Computed values

We ran GGA-PBEsol on CaPuO₄ (R3̄m) and found that its ρ_calc is 7.860 g/cm^3, its avg. NN distance rNN is 2.124 angstrom, its unit-cell edge length a is 3.837 angstrom, its c-axis length is 17.31 angstrom and its average of the 2 shortest interatomic distances from the Pu site is 1.942 angstrom.